Simulation summary

When neutral zinc on the bismuth site in ZnBi2O6 (P-31m) (27-atom host supercell) is calculated with PBEsol, the average DOS within approximately ±0.4 eV of the Fermi level is 0.688 states/eV per atom. We ran LDA on W5Mo5Ge6 (P1) and found that its average DOS within approximately ±0.4 eV of the Fermi level is 0.647 states/eV per atom. We ran r2SCAN on Mn4CrO8 (C2/m) (remark: not the ground state) and found that its average DOS within approximately ±0.4 eV of the Fermi level is 0.186 states/eV per atom, its DOS spin polarization near E_F is 13.37 % and its largest local spin magnetic moment μ_spin is 4.241 μB. When a neutral tantalum vacancy (site 1 of 5) in Ta5VC3 (P3m1) (36-atom host supercell) is calculated with r2SCAN, the average DOS within approximately ±0.4 eV of the Fermi level is 0.390 states/eV per atom. When a neutral zinc self-interstitial in Ba2AgZn3 (Fmmm) (24-atom host supercell) is calculated with PBEsol, the average DOS within approximately ±0.4 eV of the Fermi level is 0.719 states/eV per atom. We ran optB88-vdW on MgSc2Hf (P4/mmm) and found that its average DOS within approximately ±0.4 eV of the Fermi level is 1.094 states/eV per atom. We ran HSE06 on an ultrathin sheet of Nb2WS4Se2 and found that its average DOS within approximately ±0.4 eV of the Fermi level is 0.512 states/eV per atom. We ran r2SCAN+SOC on La2Pt3NiSi4 (P-4m2) and found that its average DOS within approximately ±0.4 eV of the Fermi level is 0.510 states/eV per atom. We ran r2SCAN on neutral copper on the palladium site in Sc4Pt2PdCu (R-3m) (32-atom host supercell) and found that its average DOS within approximately ±0.4 eV of the Fermi level is 0.600 states/eV per atom. When neutral germanium on the molybdenum site in WMoGeSi3 (P4/mmm) (48-atom host supercell) is calculated with PBEsol, the average DOS within approximately ±0.4 eV of the Fermi level is 0.214 states/eV per atom. We ran BEEF-vdW on Cs3RbK2Bi2 (P3m1) (remark: doubtful: the average over energy may be far from the value at the Fermi level itself, and can even change the other way) and found that its average DOS within approximately ±0.4 eV of the Fermi level is 0.756 states/eV per atom. When neutral nickel on the antimony site in Ba3NiSb2O9 (P-3m1) (30-atom host supercell) is calculated with PBEsol (remark: doubtful: the moment doesn't fit the electron count, so bands are partly filled on this k-mesh), the average DOS within approximately ±0.4 eV of the Fermi level is 0.493 states/eV per atom, the DOS spin polarization near E_F is -50.12 %, the total spin moment m_s of the cell is 4.886 μB and the largest local spin magnetic moment μ_spin is 1.650 μB. We ran HSEsol on neutral oxygen at an interstitial site in Ta8Zn (I4/mmm) (27-atom host supercell) and found that its average DOS within approximately ±0.4 eV of the Fermi level is 0.665 states/eV per atom. When Co3PdNi4 (R3m) is calculated with LDA, the average DOS within approximately ±0.4 eV of the Fermi level is 1.360 states/eV per atom, the DOS spin polarization near E_F is -54.58 % and the largest local spin magnetic moment μ_spin is 1.694 μB. We ran r2SCAN+rVV10 on Hf2Ta2Se2Te5S (Cm) (remark: doubtful: the cells may differ in a second way, such as a distortion that only some of them made, so their differences needn't come from the stated change) and found that its average DOS within approximately ±0.4 eV of the Fermi level is 0.324 states/eV per atom and its HfTaSeTe3–HfTaSeS3 mixing energy (Pm endmembers as reference) is 0.684 meV/atom. We ran PBEsol on Ni substituting for Ir in Hf2TaIr (P4/mmm) (1 in 8) and found that its average DOS within approximately ±0.4 eV of the Fermi level is 0.844 states/eV per atom. We ran PBEsol on strontium substituting for lanthanum in LaCo4B4 (P42/n) (1/4 substitution) and found that its average DOS within approximately ±0.4 eV of the Fermi level is 0.528 states/eV per atom. When Ti2Ta2Co4Al5Ni3 (Cm) is calculated with r2SCAN, the average DOS within approximately ±0.4 eV of the Fermi level is 0.709 states/eV per atom. When gallium substituting for cobalt in FeCoAl2 (P4/mmm) (1/8 substitution) is calculated with PBEsol, the average DOS within approximately ±0.4 eV of the Fermi level is 0.865 states/eV per atom, the total spin moment m_s of the cell is 0.000 μB and the largest local spin magnetic moment μ_spin is 0.000 μB. We ran HSE12s on GaAlBi2 (R3m) and found that its average DOS within approximately ±0.4 eV of the Fermi level is 0.050 states/eV per atom. We ran rev-vdW-DF2 on phosphorus substituting for selenium (site 2 of 3) in Ta2PdSe6 (C2/m) (1/18 substitution) and found that its average DOS within approximately ±0.4 eV of the Fermi level is 0.262 states/eV per atom. When lead substituting for hafnium in Hf2GaN (R-3m) (1/14 substitution) is calculated with r2SCAN, the average DOS within approximately ±0.4 eV of the Fermi level is 0.341 states/eV per atom. We ran r2SCAN on neutral ruthenium on the gallium site in YRu2Ga2B (P4/mmm) (24-atom host supercell) and found that its average DOS within approximately ±0.4 eV of the Fermi level is 0.447 states/eV per atom. When Fe substituting for Ir in MoIr3 (P63/mmc) (1 in 18) is calculated with PBEsol, the average DOS within approximately ±0.4 eV of the Fermi level is 0.611 states/eV per atom, the DOS spin polarization near E_F is 1.08 %, the total spin moment m_s of the cell is 0.183 μB and the largest local spin magnetic moment μ_spin is 0.289 μB.